First-principles data

DFT-HSE06 run on near-interface V_O–F defect in the o-HfO2(100)/a-SiO2 stack, in orthorhombic HfO2, 0.7 Å from interface 1 (remark: one site in one model; a metastable level; this method missed its lab check) finished: CTL (+1/0) relative to the o-HfO2 VBM = 5.77 eV, CTL (0/-1) relative to the o-HfO2 VBM = 5.73 eV